DFT results

monoclinic GaInYN₃ (P2₁, No. 4) | PET-OMat-S+D3(BJ) (machine-learned potential) | formation energy: -0.8 eV/atom